formula, space group, functional, mean Sr Bader volume [Å^3], mean Cd Bader volume [Å^3], mean In Bader volume [Å^3], mean Ga Bader volume [Å^3]
SrCdInGa2, I-4m2, r2SCAN meta-GGA, 20.4, 24.2, 25.8, 24.1